Simulation summary

## gas-phase electron-impact dissociative ionization RuOF₂ + e⁻ → F⁺ + RuOF + 2e⁻
ωB97M-V//ωB97X-D3(BJ) results
remark: not checked against measurements; a ground state's spin is unsure
thermochemical onset at 0 K: 21.56 eV

## PtO + F⁻ channel of DEA to gaseous PtOF
CCSD(T)//ωB97X-D3(BJ) results
remark: not checked against measurements; a ground state's spin is unsure
thermochemical onset at 0 K: 0.42 eV

## gas-phase electron-impact dissociative ionization Re(O)H + e⁻ → O⁺ + ReH + 2e⁻
ωB97M-V//ωB97X-D3(BJ) results
remark: not checked against measurements; includes a large, rough spin-orbit shift; a ground state's spin is unsure
thermochemical onset at 0 K: 19.98 eV

## the gas-phase dissociative electron attachment e⁻ + IrCp(N2) → Ir(N2)⁻ + Cp
B2GP-PLYP-D3(BJ)//ωB97X-D3(BJ) results
remark: not checked against measurements; a ground state's spin is unsure
thermochemical onset at 0 K: 2.17 eV

## the gas-phase dissociative ionization e⁻ + CHF2CF2 → C2HF3 + F⁺ + 2 e⁻, parent molecule: 1,1,2,2-tetrafluoroethyl radical
PBE0-D3(BJ)//ωB97X-D3(BJ) results
remark: not checked against measurements
thermochemical onset at 0 K: 20.04 eV

## dissociative electron attachment to gas-phase LaCl₂Br yielding LaCl₂⁻ + Br
PBE0-D3(BJ)//ωB97X-D3(BJ) results
remark: not checked against measurements
thermochemical onset at 0 K: 3.51 eV

## the gas-phase dissociative ionization e⁻ + dmap → CH2NMe2 + MeCHO⁺ + 2 e⁻, parent molecule: 1-dimethylamino-2-propoxyl radical
B2GP-PLYP-D3(BJ)//ωB97X-D3(BJ) results
remark: not checked against measurements
thermochemical onset at 0 K: 9.98 eV

## gas-phase dissociative ionization e⁻ + Si(OMe)3(O2CH) → Si(OMe)3 + O2CH⁺ (rearranged) + 2 e⁻
ωB97M-V//ωB97X-D3(BJ) results
remark: not checked against measurements
thermochemical onset at 0 K: 13.07 eV

## gas-phase dissociative electron attachment e⁻ + nPrOH → CH3CH2CHOH + H⁻, parent molecule: 1-propanol
PBE0-D3(BJ)//ωB97X-D3(BJ) results
remark: not checked against measurements
thermochemical onset at 0 K: 3.25 eV

## gas-phase electron-impact dissociative ionization AlCl₂(OH₂) + e⁻ → Cl⁺ + AlCl(OH₂) + 2e⁻
r2SCAN-D4//ωB97X-D3(BJ) results
remark: not checked against measurements
thermochemical onset at 0 K: 16.88 eV

## dissociative ionization of gaseous TaCl₃(OH) by electron impact to give TaCl₃ + OH⁺ + 2 e⁻
B2GP-PLYP-D3(BJ)//ωB97X-D3(BJ) results
remark: not checked against measurements; a ground state's spin is unsure
thermochemical onset at 0 K: 17.85 eV

## CF₂I + I⁻ channel of DEA to gaseous CF₂I₂
B2GP-PLYP-D3(BJ)//ωB97X-D3(BJ) results
remark: not checked against measurements
thermochemical onset at 0 K: -0.95 eV

## dissociative electron attachment to gas-phase ReO₂(NH₂) yielding ReO(NH₂)⁻ + O
CCSD(T)//ωB97X-D3(BJ) results
remark: not checked against measurements; some of this molecule's thresholds have a large triples correction; a ground state's spin is unsure
thermochemical onset at 0 K: 5.78 eV

## the gas-phase ion-pair formation e⁻ + GeH2(NH2) → GeH2⁺ (as loosely held pieces) + NH2⁻ + e⁻
ωB97M-V//ωB97X-D3(BJ) results
remark: not checked against measurements
thermochemical onset at 0 K: 10.55 eV

## the gas-phase ion-pair formation e⁻ + SnCl3I → SnCl3⁺ + I⁻ + e⁻
PBE0-D3(BJ)//ωB97X-D3(BJ) results
remark: not checked against measurements
thermochemical onset at 0 K: 8.14 eV

## gas-phase dissociative electron attachment e⁻ + Sr(C5Me5)2 → Sr(C5Me5)⁻ + C5Me5
PBE0-D3(BJ)//ωB97X-D3(BJ) results
remark: not checked against measurements
thermochemical onset at 0 K: 2.54 eV

## the gas-phase dissociative electron attachment e⁻ + V(O)H → VH + O⁻
PBE0-D3(BJ)//ωB97X-D3(BJ) results
remark: not checked against measurements
thermochemical onset at 0 K: 4.69 eV

## the gas-phase dissociative ionization e⁻ + OsO2F2 → OsO2F⁺ + F + 2 e⁻
ωB97M-V//ωB97X-D3(BJ) results
remark: not checked against measurements
thermochemical onset at 0 K: 13.67 eV

## gas-phase dissociative ionization e⁻ + Se(vinyl)Cl → Se(vinyl) + Cl⁺ + 2 e⁻
B2GP-PLYP-D3(BJ)//ωB97X-D3(BJ) results
remark: not checked against measurements
thermochemical onset at 0 K: 15.37 eV

## Br⁻ formation from gaseous WCl₂Br by electron-induced ion-pair dissociation, leaving WCl₂⁺
PBE0-D3(BJ)//ωB97X-D3(BJ) results
remark: not checked against measurements
thermochemical onset at 0 K: 8.58 eV

## gas-phase dipolar dissociation e⁻ + SiCl(NH₃) → SiCl⁻ + NH₃⁺ + e⁻
B2GP-PLYP-D3(BJ)//ωB97X-D3(BJ) results
remark: not checked against measurements
thermochemical onset at 0 K: 9.73 eV

## the gas-phase ion-pair formation e⁻ + HNO → NO⁺ + H⁻ + e⁻
ωB97M-V//ωB97X-D3(BJ) results
remark: not checked against measurements
thermochemical onset at 0 K: 10.57 eV

## gas-phase dissociative electron attachment e⁻ + MoCpH2 → MoCpH + H⁻
B2GP-PLYP-D3(BJ)//ωB97X-D3(BJ) results
remark: not checked against measurements; a ground state's spin is unsure
thermochemical onset at 0 K: 2.14 eV

## TiCl(OH) + Cl⁻ channel of DEA to gaseous TiCl₂(OH)
r2SCAN-D4//ωB97X-D3(BJ) results
remark: not checked against measurements
thermochemical onset at 0 K: 1.28 eV

## gas-phase dissociative ionization e⁻ + SiH3(iPr) → SiH3 + iPr⁺ + 2 e⁻
ωB97M-V//ωB97X-D3(BJ) results
remark: not checked against measurements
thermochemical onset at 0 K: 10.70 eV

## gas-phase dissociative ionization e⁻ + NHEt → C2H5⁺ + NH + 2 e⁻, parent molecule: ethylaminyl radical
PBE0-D3(BJ)//ωB97X-D3(BJ) results
remark: not checked against measurements
thermochemical onset at 0 K: 11.51 eV

## gas-phase dissociative electron attachment e⁻ + Si(NMe2)3(OMe) → Si(NMe2)2(OMe)⁻ + NMe2
ωB97M-V//ωB97X-D3(BJ) results
remark: not checked against measurements
thermochemical onset at 0 K: 3.18 eV

## CHBr₂ + F⁻ channel of DEA to gaseous CHFBr₂
PBE0-D3(BJ)//ωB97X-D3(BJ) results
remark: not checked against measurements
thermochemical onset at 0 K: 1.25 eV

## SiI + Cl⁻ channel of DEA to gaseous SiClI
PBE0-D3(BJ)//ωB97X-D3(BJ) results
remark: not checked against measurements
thermochemical onset at 0 K: 0.74 eV

## gas-phase dissociative electron attachment e⁻ + Si(O)MeCl → SiMeCl + O⁻
r2SCAN-D4//ωB97X-D3(BJ) results
remark: not checked against measurements
thermochemical onset at 0 K: 4.81 eV

## electron-impact cracking of WClBr₃ gas to WClBr₂⁺ + Br + 2e⁻
CCSD(T)//ωB97X-D3(BJ) results
remark: not checked against measurements; a ground state's spin is unsure
thermochemical onset at 0 K: 11.23 eV

## gas-phase electron-impact dissociative ionization SiOBr + e⁻ → Br⁺ + SiO + 2e⁻
r2SCAN-D4//ωB97X-D3(BJ) results
remark: not checked against measurements
thermochemical onset at 0 K: 13.44 eV